Computed values

Q: What does HSE06 give for Sn3Ti2O10 [No. 113]?
A: The theoretical least direct gap is 3.37 eV and the theoretical band gap with spin-orbit coupling is 3.38 eV.

Q: What does r2SCAN give for SnBeAg2S4 [No. 121]?
A: The bulk modulus is 66 GPa.

Task: estimate the r2SCAN result for Nb3C2 [C2/m].
Answer: density 7.67 g/cm³, cohesive energy 7.51 eV/atom and states at Fermi level 0.514 per eV per atom

Task: estimate the r²SCAN, against HSE06's band edges result for Y on the Hf site (YHf) in HfSr2O4 [No. 138].
Answer: defect's acceptor level, above the valence-band top 1.21 eV and defect's deepest level, from the nearer band edge 1.21 eV

Task: estimate the r²SCAN+rVV10 result for CdCs4As14 [No. 14].
Answer: magnetic moment 0.00 μB/atom

Q: What does r²SCAN+rVV10 give for InI [No. 63]?
A: The magnetic moment is 0.00 μB/atom.

Q: What does r2SCAN give for β-Ag2CO3?
A: The depth of the self-trapped hole's level is 0.67 eV and the hole self-trapping energy is 0.111 eV.

Q: What does r²SCAN+rVV10 give for the (101) surface of Y2C2Te [No. 15]?
A: The work function is 3.11 eV.

Task: estimate the r²SCAN+rVV10 result for Hg2AgBSe4 [No. 121].
Answer: theoretical band gap 0.19 eV

Q: What does r2SCAN give for Ba7GeTa32O88 [P312]?
A: The magnetic moment is 0.00 μB/atom.

Q: What does r2SCAN give for the (10-10) surface of Ti6VO12 [R-3]?
A: The work function is 3.93 eV.

Task: estimate the r2SCAN result for Al4CdAs4Se [No. 160].
Answer: magnetic moment 0.00 μB/atom